Calculated properties

Q: What does r2SCAN+rVV10 give for HgSn₃SbAs (P2₁/m)?
A: The K0 is 54 GPa.

Task: estimate the hybrid DFT (HSE06) result for Cu₃TaTe₂Se₂ (Cmm2).
Answer: E_form -0.5 eV/atom